NiAgSO4F [P-1], neutral point defect V_O (site 2 of 4), 32-atom cell | PBEsol+DMFT | max. long-lived d moment (PM state): 1.911 μ_B | highest instantaneous on-site magnetic moment of the d electrons: 1.935 μ_B
MnBiSe3 [P2_1/m], (0 1 0) slab, 5.5 Å film | PBEsol+DMFT | max. long-lived d moment (PM state): 3.484 μ_B | highest instantaneous on-site magnetic moment of the d electrons: 3.676 μ_B
MnTiO4 [P2_1/c], neutral point defect V_O (next to 2 Mn and 1 Ti), 36-atom cell | PBEsol+DMFT | max. long-lived d moment (PM state): 3.792 μ_B | highest instantaneous on-site magnetic moment of the d electrons: 3.898 μ_B
ZnNiCoZr [I-4m2] | PBEsol+DMFT | max. long-lived d moment (PM state): 0.355 μ_B | highest instantaneous on-site magnetic moment of the d electrons: 1.434 μ_B | quasiparticle mass enhancement: 1.445